First-principles data

| Formula | Symmetry | Case | Method | Median mean free path Λ of thermal energy carriers [nm] | κ-weighted median phonon speed [km/s] | τ_median of heat-conducting phonons [ps] |
|---|---|---|---|---|---|---|
| NiCoFeO4 | Imma | at 600 K | r2SCAN+U | 60 | 3.8 | 14 |
| Ga2AlAsTe3 | Cm | for T = 300 K | r2SCAN+rVV10 | 38 | 1.6 | 25 |